Calculated properties

compound, system, method, remark, result
two-dimensional ZrOF2 monolayer with the NbOI2-type lattice, after relaxation of an initially polar structure, DFT-LDA, not checked against measurements; it has no polar well, "lattice vector length along the metal-oxygen chain axis 3.935 angstrom; lattice parameter along the halogen-bridged axis 6.646 angstrom; thickness between the outermost atomic planes 2.55 angstrom; dimerization amplitude Δd, long minus short M–M distance across the halogen bridges 0.000 angstrom"
"an NbOI2-type monolayer of TaOClBr (Cl and Br on alternate bridges, with the metals paired across Cl)", relaxed from a polar start, r2SCAN+rVV10, not checked against measurements; it has no polar well; another form is lower than the polar one, "lattice vector length along the metal-oxygen chain axis 3.836 angstrom; lattice parameter along the halogen-bridged axis 6.812 angstrom; thickness between the outermost atomic planes 3.93 angstrom; dimerization amplitude Δd, long minus short M–M distance across the halogen bridges 1.026 angstrom"
"an NbOI2-type monolayer of NbOClI (Cl and I on alternate bridges, with the metals paired across Cl)", relaxed from a polar start, DFT (PBEsol), not checked against measurements, "lattice vector length along the metal-oxygen chain axis 3.857 angstrom; lattice parameter along the halogen-bridged axis 7.146 angstrom; thickness between the outermost atomic planes 3.88 angstrom; dimerization amplitude Δd, long minus short M–M distance across the halogen bridges 1.291 angstrom; 2D in-plane polarisation 88 pC/m; effective charge per metal atom averaged over the polar displacement 10.3 e"